DFT results

r²SCAN run on intermetallic Hf₂Pb in I4/mcm, #140 finished: average volume per atom = 23.0 Å³ per atom
PET-MAD-S 1.6 (machine-learned potential) run on CuBSSe in I2₁2₁2₁, #24 finished: bulk modulus K = 100 GPa
BEEF-vdW run on Zr₂PdNiZn₂In₂ in P4̄m2, #115 finished: E_f = -0.35 eV per atom
r²SCAN run on potassium thallium tantalum selenide (K₂TlTaSe₄) in I4̄2m, #121 finished: average volume per atom = 32.2 Å³ per atom
MACE-MPA-0+D3(BJ) (machine-learned potential) run on Ba3SiO in Imma finished: lowest zone-center optical phonon frequency (negative if imaginary) = -30.89 cm-1
GGA-PBEsol run on cadmium zinc gallium oxide (CdZnGa₄O₈) in R3m, #160 (remark: doubtful) finished: static dielectric constant κ = 12.9
PET-OMAD-S (machine-learned potential) run on B19 MoPt finished: average volume per atom = 14.9 Å³ per atom
r²SCAN run on CaLaIr in I4mm finished: phonon contribution to the basal-plane electrical resistivity at room temperature = 26.72 μΩ·cm, phonon-limited resistivity along the c axis at room temperature = 70.33 μΩ·cm, λep = 0.274, electron mean free path (EMFP) at room temperature = 12.21 nm
GGA-PBEsol run on magnesium lanthanum yttrium nitride (MgLa₂YN) in P4/mmm, #123, same cell size and shape as MgLa₂InN finished: lowest zone-center optical phonon frequency (negative if imaginary) = 74.25 cm-1
HSE run on indium zinc tin nitride (In₂ZnSnN₄) in Pm, #6 finished: calculated energy gap = 0.61 eV
r²SCAN+SOC run on indium gallium aluminum phosphide (InGaAl₃P₅) in Imm2, #44 finished: average volume per atom = 21.4 Å³ per atom
optB86b-vdW run on HfMo2C2N in P3m1 (remark: doubtful: it includes the strain energy of another functional's geometry) finished: E_f = -0.55 eV per atom
MACE-MPA-0 (machine-learned potential) run on intermetallic TaPd₆Zn in P4/mmm, #123 finished: lowest zone-center optical phonon frequency (negative if imaginary) = 93.46 cm-1
evGW@r²SCAN run on vanadium(V) fluoride in P4/n, #85, at p = 1.5 GPa finished: calculated lowest direct band-gap energy E_dir = 9.537 eV
GGA-PBEsol run on KNa2H3 in Immm finished: E_f = -0.19 eV per atom
HSE run on PbGeTe4 in I422, +1% biaxial strain in the (001) plane finished: average DOS within approximately ±0.2 eV of the Fermi level = 0.078 states/eV per atom, strain-induced change in total energy = 1.735 meV atom⁻¹, average in-plane stress (tensile positive) = 0.901 GPa
HSE run on Al3InP2As2 in Pmm2 finished: calculated energy gap = 2.01 eV
rVV10 run on ZrTe₂S₆ in C2/m, #12 finished: E_f = -0.58 eV per atom
r²SCAN run on intermetallic VPd₂Ag in P4/mmm, #123 finished: lowest zone-center optical phonon frequency (negative if imaginary) = 92.10 cm-1
HSE run on CaZnSi in P63/mmc finished: average volume per atom = 21.4 Å³ per atom
r²SCAN+SOC run on tantalum tungsten rhenium phosphide (TaW₂ReP₄) in P6̄m2, #187 finished: E_f = -0.47 eV per atom
HSE run on ScCdAlO4 in R3m finished: calculated energy gap = 3.67 eV
WC run on thallium gallium aluminum phosphide (TlGa₃Al₂P₆) in P3m1, #156 finished: calculated lowest direct band-gap energy E_dir = 0.509 eV
PBEsol+DMFT run on PtNi2Cu3 in P-6m2 finished: maximum dynamically screened moment of a d shell in the paramagnetic state = 0.349 μB, largest equal-time local magnetic moment of any d shell = 1.027 μB, mass enhancement factor = 2.093